Computed values

[PBEsol] Ba₂CdTe₂F₂ [P4̄m2, #115]: V/N = 27.4 Å^3/atom